Simulation summary

[WC] Ni2B in I4/mcm, Ga substituting for B, 1 in 8: electronic density of states near the Fermi level (within about 0.4 eV) = 0.701 states/eV per atom
[r²SCAN+rVV10] orthorhombic CrIr2 (001) surface in Cmcm, No. 63, 6.4 Å thick layer: electronic density of states near the Fermi level (within about 0.2 eV) = 0.844 states/eV per atom
[LDA] ZrTiN2 in P3m1, C substituting for N (site 2 of 6), 16.7% C: electronic density of states near the Fermi level (within about 0.4 eV) = 0.330 states/eV per atom
[PBEsol] orthorhombic CrNiP (010) surface in Pnma, No. 62, 5.2 Å thick layer (remark: not the ground state): E_surf = 2.25 J/m2
[WC] hexagonal ruthenium monoboride (RuB) in P-6m2, No. 187, (11-20) surface plane, 7.1 Å thick layer (remark: doubtful: it includes the strain energy of another functional's geometry): E_surf = 3.36 J/m2
[PBEsol] hexagonal Co3MoRh3Ta in P-6m2, No. 187, neutral cobalt on the rhodium site, 24 atoms per supercell: electronic density of states near the Fermi level (within about 0.4 eV) = 0.888 states/eV per atom, spin polarization near EF = -2.03 %, maximum spin magnetic moment on a single atom = 0.349 μ_B
[HSE06] cubic AlF6NaTl2 in Fm-3m, No. 225: volume per atom = 14.9 Å³/atom
[LDA (VWN)] orthorhombic Al6Co3NiRh2 in Immm, No. 71: calculated VBM–CBM gap = 0.00 eV
[HSE06] MgSc2Fe in P4/mmm, (110) surface, 6.6 Å film (remark: doubtful: it includes the strain energy of another functional's geometry): E_surf = 1.73 J/m2
[r2SCAN] hexagonal GaMnNi6 in P-6m2, No. 187 (remark: doubtful): c44 = 66.06 GPa, highest zone-center phonon frequency of the computed cell = 299.1 cm^-1, ν_VRH = 0.313, longitudinal sound speed in the polycrystalline material = 5.849 km s⁻¹, transverse sound velocity vt of the polycrystalline aggregate = 3.050 km s⁻¹, ΘD (elastic) = 454.5 K
[HSE06] hexagonal CaHg2 (11-20) surface in P6/mmm, No. 191, 12.2 Å thick layer (remark: doubtful: it includes the strain energy of another functional's geometry): E_surf = 0.75 J/m2
[r2SCAN] rhombohedral CHf4N6Ti3 in R3m, No. 160, substitutional molybdenum impurity at the hafnium site (site 4 of 4), Mo doping level: 8.33%: electronic density of states near the Fermi level (within about 0.4 eV) = 0.340 states/eV per atom
[HSE06] zinc-blende ZnS in F-43m, No. 216, substitutional silicon impurity at the zinc site, 1/16 substitution: calculated HOMO-LUMO gap = 1.829 eV
[r2SCAN] rhombohedral Al3PdZr2 in R-3m, No. 166, substitutional niobium impurity at the zirconium site, 1/8 substitution: a = 5.322 Å, c lattice constant = 12.57 Å, average of the 16 shortest interatomic distances from the doping site = 3.091 Å, change in cell volume per atom = -1.260 %
[HSE06] orthorhombic NiSc3Zn2 (010) surface in Cmmm, No. 65, 13.7 Å thick layer (remark: doubtful: it includes the strain energy of another functional's geometry): E_surf = 1.43 J/m2
[HSE03] Ag6Pt5, (100) film, parent-cubic {211} orientation, thickness of about 9 Å, with replacement of the outermost platinum by gold: electronic density of states near the Fermi level (within about 0.2 eV) = 0.313 states/eV per atom
[r2SCAN] orthorhombic Al2La3Sn2 (100) surface in Immm, No. 71, 11.0 Å thick layer: average nearest-neighbor distance = 2.952 Å, vertical distance between the film's topmost and bottommost nuclei = 9.085 Å, shortest interatomic distance = 2.549 Å
[TM] Fe3Al in Fm-3m, Ga substituting for Al, 1 in 8 (remark: doubtful: it includes the strain energy of another functional's geometry): energy of substitution = 0.09 eV
[r²SCAN+D4+SOC] InGa3Se3S in Pm, sheet, 1 layer: E_vac − E_VBM = 6.12 eV
[HSE12s] orthorhombic caesium calcium bromide (CsCaBr3) in Cmcm, No. 63, (100) surface plane, 4.3 Å thick layer: E_vac − E_CBM = 2.36 eV
[MACE-MPA-0 (machine-learned potential)] orthorhombic N2NbV in Imm2, No. 44: lowest optical phonon frequency at Γ (imaginary shown as negative) = 201.1 cm^-1
[SevenNet-l3i5 (machine-learned potential)] orthorhombic Co8Fe3Ni2Ru3 in Fmm2, No. 42: volume per atom = 11.3 Å³/atom
[PBEsol] orthorhombic AlGa2Mg3 in Ibam, No. 72: lowest optical phonon frequency at Γ (imaginary shown as negative) = 78.34 cm^-1
[HSE06] tetragonal AgCaSi2Zn in I-4m2, No. 119, neutral silicon on the zinc site, 25 atoms per supercell: electronic density of states near the Fermi level (within about 0.4 eV) = 0.170 states/eV per atom
[r2SCAN] monoclinic CrS5SeTa2 in Cm, No. 8, substitutional bismuth impurity at the selenium site, 1/4 substitution: electronic density of states near the Fermi level (within about 0.4 eV) = 0.288 states/eV per atom, total magnetization of the cell = 7.01 μ_B, maximum spin magnetic moment on a single atom = 2.483 μ_B
[PBEsol] tetragonal Ge4MgPd3Sr2 in P-4m2, No. 115, neutral magnesium on the palladium site (5-fold site), 30-site supercell, all Δμ = 0 relative to the elemental phases: formation energy = 1.22 eV
[PBEsol] L10 IrV, substitutional aluminum impurity at the iridium site, 1/16 substitution: energy of substitution = 0.00 eV
[r2SCAN] O3SiV, (001) film, around 10 Å in thickness, indices relative to the ordered structure's axes, outermost O exchanged for Se: magnetization M = 0.50 μ_B/atom
[r2SCAN] cubic AuCu3In4Zr4 in P-43m, No. 215: ΔE_mix vs. F-43m ZrAuIn and F-43m ZrCuIn = 10.19 meV/atom
[PBEsol] rhombohedral Al6AuGe4La2 (10-11) surface in R-3m, No. 166, 7.3 Å thick layer: work function Φ = 3.55 eV
[optB88-vdW] orthorhombic Hg2S3Zn (010) surface in Cmc2_1, No. 36, 3.5 Å thick layer (remark: doubtful: it includes the strain energy of another functional's geometry): E_surf = 0.34 J/m2
[HSE06] monoclinic hafnium digermanide (HfGe2) in C2/c, No. 15, substitutional silicon impurity at the germanium site (8-fold site), 1/20 substitution: electronic density of states near the Fermi level (within about 0.4 eV) = 0.241 states/eV per atom